According to r2SCAN+rVV10, a short-circuited Ru(0001)/Hf0.5Zr0.5O2(111)/Ru(0001) capacitor with a polar Pca2_1 film (6 cation planes thick, ordered alloy, hcp Ru strained to fit the film, abrupt single-domain model, polarization counted from cubic fluorite, with 1 O added for each outermost cation at its top interface, polarized away from the top interface, at the interface that the polarization points away from) (remark: not checked against measurements; the film reconstructed here) has an areal density of contacts from the film's O to the electrode's Ru of 33.1 per nm², a shortest length of contacts from the film's O to the electrode's Ru of 2.00 Å, a mean length of contacts from the film's O to the electrode's Ru of 2.04 Å, an areal density of contacts from the film's Hf to the electrode's Ru of 4.4 per nm², a shortest length of contacts from the film's Hf to the electrode's Ru of 3.60 Å and a mean length of contacts from the film's Hf to the electrode's Ru of 3.72 Å.